{"compound": "CsSnBrF2", "space_group": "Cm, monoclinic", "method": "r2SCAN+rVV10", "formation energy from the elements [eV per atom]": -2.26}
{"compound": "Ba2In2Al", "space_group": "C2/m, monoclinic", "method": "r2SCAN", "ε1 at 633 nm": 3.4, "dielectric loss factor ε″ at 633 nm wavelength": 17}
{"compound": "CaH2At2", "space_group": "C2/m", "method": "r2SCAN+rVV10", "density-of-states mass md* for holes [m₀]": 3.5, "NV (300 K) [cm^-3]": 1.7e+20, "valence-band separation Ev1 − Ev2 [eV]": 0.00}
{"compound": "Li2WF6", "space_group": "P42/mnm", "method": "HSE06", "computed minimum direct band gap [eV]": 2.16}
{"compound": "Ca(OH)2", "space_group": "C2/c, monoclinic", "method": "r2SCAN", "occupation n_2p per O atom": 5.2, "band center ε_2p − E_VBM of occupied O states [eV]": -1.81, "occupation n_1s per H atom": 0.3, "band center ε_1s − E_VBM of occupied H states [eV]": -4.73}
{"compound": "La3AlVS7", "space_group": "P63", "method": "r2SCAN", "electron effective mass in the ab plane [m₀]": 20, "effective electron mass in the c direction [m₀]": 2.3}
{"compound": "Sc8Ge3PS4", "space_group": "R-3m, rhombohedral", "method": "r2SCAN", "Drude plasma energy ħΩ_p [eV]": 3.07, "rms Fermi velocity ⟨v_F²⟩^(1/2) [×10⁵ m/s]": 5.85, "ρλ [×10⁻¹⁶ Ω m²]": 31.4, "ωp,min [eV]": 3.04, "maximum Drude plasma frequency [eV]": 3.08, "ρ × λ (best axis) [×10⁻¹⁶ Ω m²]": 30.6}
{"compound": "Ti6Co5", "space_group": "Cmmm, orthorhombic", "method": "r2SCAN", "average volume per atom [Å3/atom]": 14.0}
{"compound": "Mn3Rh4Sb", "space_group": "I4/mmm, tetragonal", "method": "r2SCAN + SOC", "magnetic anisotropy energy density [MJ/m³]": 0.16, "MCA energy [meV per magnetic atom]": 0.040, "anisotropy field [T]": 0.29, "hardness parameter κ": 0.32, "theoretical maximum energy product [kJ/m³]": 256, "net spin magnetization [T]": 1.40}
{"compound": "Hf2NbRh", "space_group": "P4/mmm, tetragonal", "method": "r2SCAN", "bulk modulus [GPa]": 156}
{"compound": "Li3Sc3HfS8", "space_group": "R-3m, rhombohedral", "method": "r2SCAN", "average volume per atom [Å3/atom]": 19.2}
{"compound": "LaNiO2(O2)", "space_group": "P-1, triclinic", "method": "r2SCAN+U", "mh at 24° to [001] [m₀]": 1.2, "mh* (30° from b*) [m₀]": 2.0, "hole effective mass at 27° from the a axis [m₀]": 6.9}
{"compound": "KMnAlH6", "space_group": "P-6m2, hexagonal", "method": "HSE06", "max. abs. magnetic moment per Mn atom (within atomic spheres) [μB]": 0.66}
{"compound": "La2Ni4CuGa3", "space_group": "P-4m2", "method": "r2SCAN", "first-neighbor distance r(Ni–Ga) [Å]": 2.39, "first-neighbor distance r(Ni–Cu) [Å]": 2.45, "first-neighbor distance r(La–Ni) [Å]": 3.17}
{"compound": "Ca2TeAt2", "space_group": "P-3m1, trigonal", "method": "r2SCAN+rVV10", "occupation n_5s per Te atom": 1.8, "band center ε_5s − E_VBM of occupied Te states [eV]": -9.85, "occupation n_5p per Te atom": 5.4, "band center ε_5p − E_VBM of occupied Te states [eV]": -1.39, "occupation n_6p per At atom": 5.6, "band center ε_6p − E_VBM of occupied At states [eV]": -1.50}
{"compound": "C13H11Br2NO3S2", "space_group": "P-1, triclinic", "method": "r2SCAN+rVV10", "nitrogen electric field gradient (Vzz) [×10²¹ V/m²]": -5.11, "quadrupole asymmetry parameter for nitrogen": 0.53, "absolute value of eQV_zz/h at the nitrogen nucleus [MHz]": 2.53, "highest N NQR frequency [MHz]": 2.23}